DFT results

Task: estimate the r2SCAN+rVV10 result for HCOOH(ads) on surface-fluorinated monoclinic-phase HfO₂(-111) with 18.3 F per 100 Å² (molecularly adsorbed at 0.76 per nm²) (remark: the surface is metastable, as it has a lower form; a bond of the surface opens).
Answer: shortest O-Hf bond length between adsorbate and surface 2.20 Å, minimum H-bond length, adsorbate O-H···F (H···acceptor distance) 1.57 Å, largest C-O bond length change upon adsorption -0.057 Å, largest O-H bond length change upon adsorption 0.031 Å and largest C-H bond length change upon adsorption -0.006 Å